Computed values

Calculations on GaAlPSb (P3m1, no. 156) with SevenNet-0 (machine-learned potential) yield a minimum optical phonon frequency ω$_{min}$ at the Γ point (imaginary modes negative) of 70.41 1/cm.
Calculations on Zr2TiSiO8 (Cmmm) with DFT (r2SCAN) yield a minimum optical phonon frequency ω$_{min}$ at the Γ point (imaginary modes negative) of -151.9 1/cm.
Calculations on HfZrSn2O8 (Pmmm) with DFT (r2SCAN) yield a minimum optical phonon frequency ω$_{min}$ at the Γ point (imaginary modes negative) of 68.37 1/cm.
Calculations on SrSn$_2$As$_2$ (R$\bar{3}$m, no. 166) (under biaxial strain of -0.8% in the (0001) plane) with MACE-MPA-0 (machine-learned potential) yield a minimum optical phonon frequency ω$_{min}$ at the Γ point (imaginary modes negative) of 56.79 1/cm.
With EAM (force field), we obtain for CuAl5 (P-3m1) (-4.5% uniaxial strain along [0001]) a minimum optical phonon frequency ω$_{min}$ at the Γ point (imaginary modes negative) of 26.99 1/cm.
With DFT-PBE, we obtain for β-NaFeO2-type ZnGeN$_2$ a minimum optical phonon frequency ω$_{min}$ at the Γ point (imaginary modes negative) of 125.2 1/cm, an average ε$_∞$ of 6.158 and an isotropically averaged refractive index n(λ → ∞) of 2.482. Experimentally, ZnGeN2 (Pna21) has a refractive index of 2.46 (film, at 632.8 nm, along c, ellipsometry).
Calculations on AlB$_3$N$_2$P$_2$ (Amm2, no. 38) with GFN1-xTB (tight binding) (remark: doubtful: it relaxed to a cell whose proportions differ from the given one's by over 8%) yield a minimum optical phonon frequency ω$_{min}$ at the Γ point (imaginary modes negative) of -430.6 1/cm.
Calculations on fluorite-type CoSi$_2$ (Fm$\bar{3}$m, no. 225) (under biaxial strain of +2% in the (001) plane) with DFT-PBEsol yield a minimum optical phonon frequency ω$_{min}$ at the Γ point (imaginary modes negative) of 314.1 1/cm.
With PET-MAD-S 1.6 (machine-learned potential), we obtain for Lu$_2$AgTl (Fm$\bar{3}$m, no. 225) a minimum optical phonon frequency ω$_{min}$ at the Γ point (imaginary modes negative) of 73.43 1/cm.
With PET-OMAD-S (machine-learned potential), we obtain for Li$_2$O (Pn$\bar{3}$m, no. 224) a minimum optical phonon frequency ω$_{min}$ at the Γ point (imaginary modes negative) of -85.18 1/cm.
With DFT-PBE, we obtain for HfZrCN (P4/mmm, no. 123) (pressure: 1.5 GPa) a minimum optical phonon frequency ω$_{min}$ at the Γ point (imaginary modes negative) of 184.0 1/cm.
With PET-OMat-S (machine-learned potential), we obtain for LiGaTe2 (R3m) (on the lattice of LiInTe2) a minimum optical phonon frequency ω$_{min}$ at the Γ point (imaginary modes negative) of 38.78 1/cm.
With DFT-PBEsol, we obtain for Ag$_2$S (Cmcm, no. 63) (under biaxial strain of -1% in the (001) plane) a minimum optical phonon frequency ω$_{min}$ at the Γ point (imaginary modes negative) of 28.69 1/cm.
With PBE+D3(BJ), we obtain for TiF$_2$Br$_2$ (Cmmm, no. 65) (under biaxial strain of +0.8% in the (010) plane) a minimum optical phonon frequency ω$_{min}$ at the Γ point (imaginary modes negative) of 34.61 1/cm.
Calculations on rock-salt MgS (Fm-3m) (+2% biaxial strain in the (001) plane) with DFT (LDA) yield a minimum optical phonon frequency ω$_{min}$ at the Γ point (imaginary modes negative) of 206.4 1/cm, an average ε$_∞$ of 5.508, an isotropically averaged refractive index n(λ → ∞) of 2.347 and a birefringence n$_∥$ − n$_⊥$ relative to the optic axis of -0.018. As measured, unstrained MgS (B1, Fm-3m) has a refractive index of 2.271 (at 589 nm). As measured, unstrained MgS (rock-salt, Fm-3m) has an electronic permittivity of 5.11.
Calculations on BaSr2Ru3O9 (P4/mmm) with MACE-MPA-0 (machine-learned potential) yield a minimum optical phonon frequency ω$_{min}$ at the Γ point (imaginary modes negative) of 63.91 1/cm.
With PET-MAD-S 1.6 (machine-learned potential), we obtain for Sr$_2$ZnN$_2$ (I4/mmm, no. 139) (under biaxial strain of -1% in the (001) plane) a minimum optical phonon frequency ω$_{min}$ at the Γ point (imaginary modes negative) of 118.0 1/cm.
Calculations on LaYO$_3$ (P3m1, no. 156) (uniaxial strain ∥ [0001]: -0.75%) with DFT-PBEsol yield a minimum optical phonon frequency ω$_{min}$ at the Γ point (imaginary modes negative) of 120.8 1/cm.
With DFT-PBEsol, we obtain for a sheet of GeSe (+3% biaxial strain in its plane) a minimum optical phonon frequency ω$_{min}$ at the Γ point (imaginary modes negative) of 70.18 1/cm.
Calculations on Li$_2$TaNbO$_6$ (R$\bar{3}$, no. 148) (under biaxial strain of +3% in the (0001) plane) with DFT-PBE yield a minimum optical phonon frequency ω$_{min}$ at the Γ point (imaginary modes negative) of -139.3 1/cm.
With PET-OMat-S (machine-learned potential), we obtain for VWO$_5$ (Amm2, no. 38) a minimum optical phonon frequency ω$_{min}$ at the Γ point (imaginary modes negative) of -435.1 1/cm.
Calculations on nitratine (NaNO$_3$) (R$\bar{3}$c, no. 167) (pressure: 6 GPa) with PET-OMat-S (machine-learned potential) yield a minimum optical phonon frequency ω$_{min}$ at the Γ point (imaginary modes negative) of 48.99 1/cm.
Calculations on Fe$_3$HgC (Pm$\bar{3}$m, no. 221) with DFT-PBE yield a minimum optical phonon frequency ω$_{min}$ at the Γ point (imaginary modes negative) of 120.4 1/cm.
Calculations on Sn3TiS4Se4 (P3m1) with PBE+D3(BJ) (remark: doubtful: differences from other cells or methods may come from unequal k-meshes, smearings or other settings) yield a minimum optical phonon frequency ω$_{min}$ at the Γ point (imaginary modes negative) of 18.58 1/cm.